DFT results

Formula  Space group  System  Method  Remark  Result
Sr2AgZn  P4/mmm  -  PBEsol  -  bulk modulus B_0 31 GPa
Pd-Au-In compound PdAu2In  I-4m2  Mg_In, 1 out of 8  PET-MAD-S 1.6 (machine-learned potential)  -  energy of substitution -0.86 eV
NaAgZn2In2S6  Pm  -  PET-MAD-S 1.6 (machine-learned potential)  -  Debye temperature Θ_D from the average sound velocity 234.6 K
MgSc6Cu5  Cmmm  -  MACE-MPA-0 (machine-learned potential)  -  G_VRH 35.29 GPa; Young's modulus E in the Hill approximation 90.78 GPa; Poisson's ratio from the Hill-averaged bulk and shear moduli 0.286; polycrystalline longitudinal sound velocity 5.014 km s⁻¹; polycrystalline transverse sound velocity 2.745 km s⁻¹; Debye temperature Θ_D from the average sound velocity 347.2 K
KCl2F  P4/mmm  -  HSE06  -  harmonic average of the effective mass of holes over crystal directions 2.340 m0
hafnium zirconium molybdenum nitride (HfZr2MoN4)  P3m1  P_N (next to 3 Hf and 3 Mo), 1 out of 16  r2SCAN  -  D(E) averaged from about 0.4 eV below to about 0.4 eV above E_F 0.364 states/eV per atom
barium magnesium gold silicide (Ba2MgAu6Si)  R-3m  (11-20) surface, 10.1 Å thin film  r2SCAN  doubtful  D(E) averaged from about 0.2 eV below to about 0.2 eV above E_F 0.400 states/eV per atom
La-Cu-Ga compound La2Cu2Ga  C2/m  neutral Ga_Cu, 35-atom cell, μ_i = μ_i(pure element)  HSE06  doubtful: it includes the strain energy of another functional's geometry  energy of formation -0.74 eV
Sc5Ag4Cd  P4/mmm  -  PBEsol  -  volume per atom 19.7 A^3/atom
Pd10CdGaAs2  Pmmm  Ag substituting for Pd (next to 2 As), 10% Ag  LAK  doubtful: the average over energy may be far from the value at the Fermi level itself, and can even change the other way  D(E) averaged from about 0.4 eV below to about 0.4 eV above E_F 0.215 states/eV per atom
Ba4GeTeI2  P2/m  neutral V_Ba (next to 2 Ge, 3 I and 1 Te), 32-atom host supercell  HSE06  -  theoretical largest gap near E_F 0.555 eV; theoretical ε(lowest unoccupied) − ε(highest occupied) 0.555 eV; total spin moment per cell 2 μB; largest on-site spin moment 0.469 μB
zirconium iron silicide (Zr2FeSi2)  C2/m  (0 1 0) surface, 7.7 Å thin film  r2SCAN  -  net magnetization 0.44 μB/atom